First-principles data

r²SCAN run on rhombohedral AlCoO2 (R-3m) finished: formation energy per atom = -2.19 eV atom⁻¹